Computed values

InSiO3 (P-31m), (11-20) surface, 7.1 Å film
functional: r2SCAN+D4
electron affinity: 4.5 eV

Cu2HfSe3 (No. 11)
functional: r2SCAN+D3(BJ)
lattice constant a: 6.989 Å
lattice constant b: 3.745 Å
lattice constant c: 9.937 Å

gallium monoxide (GaO) (No. 71)
functional: HISS
theoretical smallest direct gap: 3.771 eV

Cr3AgO8 (No. 2)
functional: r2SCAN+rVV10
largest spin moment on one atom: 2.394 μB

pentaniobium trisilicide (Nb5Si3) (No. 69), gallium atom occupying a silicon lattice site (Ga_{Si}) (9-fold site), substitution level 1/12
functional: r²SCAN
lattice constant a: 9.325 Å
lattice constant b: 9.326 Å
lattice constant c: 11.90 Å
mean distance from the doped site to its 9 nearest neighbours: 2.625 Å
change in volume per atom: 0.432 %

Nb3WV2C6 (Pm), Mo substituting for Nb (site 3 of 3), 1 in 6
functional: HSE06
remark: doubtful: the cell isn't fully relaxed
substitution energy: 1.6 eV

AgSn(100) (No. 87), 10.6 Å thick film
functional: r2SCAN+D3(BJ)
remark: doubtful: it includes the strain energy of another functional's geometry
surface energy: 0.8 J/m²

Ba3Au, thin (11-20)-oriented layer, ~14 Å thick, outermost Au replaced by Pd
functional: HSE06
work function: 2.3 eV